First-principles data

Compound	Case	Functional	Remark	E(+1/0) − E_V, with E_V of Ge [eV]
O vacancy close to the Ge(001)/Al2O3 interface	6.0 Å into the amorphous Al2O3 from interface 2, the lower (001) face of Ge against Al2O3, at a site bonded to 3 Al	TASK	one site in one model; one charge is only metastable; not converged with the cell's size; the same calculation in HSE06 missed its lab check	1.31